Simulation summary

monoclinic Hg8SSe3Te4 (C2) by HSE06 → theoretical E_gap 0.00 eV
rhombohedral AuLaO(11-20) surface (R-3m), 4.1 Å slab by r2SCAN+D3(BJ)-ATM → theoretical E_gap 1.55 eV
La5TlSe2S2 (Cm) by BLYP → theoretical E_gap 0.00 eV
Ba5Mg4Ga, (110) film, about 9 Å thick ({110} on the underlying cubic axes), with Al for the outermost Ga by HSEsol → theoretical E_gap 0.00 eV
orthorhombic C2N2H5Cl (Cmc2_1), two-dimensional crystal, thickness 1 layer by evGW0@r2SCAN (remark: doubtful) → theoretical E_gap 10.12 eV
triclinic Fe5MnNi8Pt2 (P1) by HSE06 → theoretical E_gap 0.00 eV
tetragonal Br5Cs2Ni(100) surface (I4mm), 11.3 Å slab by HSE06 → theoretical E_gap 0.93 eV
W2S3Se (P21/m), sheet, 2 layers by vdW-DF → theoretical E_gap 1.27 eV